{"formula": "GaMg₂N₄Sb", "sg": "Pmn2₁", "xc": "HSE", "calculated least direct gap [eV]": 2.64}
{"formula": "BiInS", "sg": "C2/m", "xc": "vdW-DF3-opt2", "net magnetic moment [μB per atom]": 0.00}
{"formula": "Nb3Be2", "sg": "P4/mbm", "xc": "r²SCAN", "net magnetic moment [μB per atom]": 0.00}
{"formula": "Cu₄RbSe₃", "sg": "P4/mmm", "xc": "r²SCAN", "volume [Å³ per atom]": 20.2}
{"formula": "Ca₅FSi₃", "sg": "I4/mcm", "case": "(100) facet", "xc": "r²SCAN", "work function [eV]": 2.59}
{"formula": "AgKSe", "sg": "P4/nmm", "xc": "r2SCAN+rVV10", "bulk modulus [GPa]": 34}
{"formula": "Na3PS4", "sg": "I-43m", "case": "(110) surface", "xc": "r2SCAN+rVV10", "surface energy [J/m²]": 0.44}
{"formula": "NaO₂Y", "sg": "C2/c", "xc": "HSE", "formation energy [eV per atom]": -2.89}
{"formula": "Fe₇Ta₆ mu phase", "xc": "r²SCAN", "volume [Å³ per atom]": 14.3}
{"formula": "CaRh5P3", "sg": "Cmcm", "case": "(001) surface", "xc": "r²SCAN", "surface energy [J/m²]": 1.43}
{"formula": "Ga₅Hf₂Ni₃", "sg": "Cmc2₁", "xc": "r²SCAN", "formation energy [eV per atom]": -0.53}
{"formula": "NbFeB", "sg": "P-62m", "xc": "r2SCAN+DMFT at 600 K with a fixed double counting", "magnetic ions' share of the states at the poorer edge of the gap by DMFT, taken as 0 if there is no gap or a wide band sets it [%]": 0.00, "mean lasting moment of the Fe atoms by DMFT [μB]": 0.43}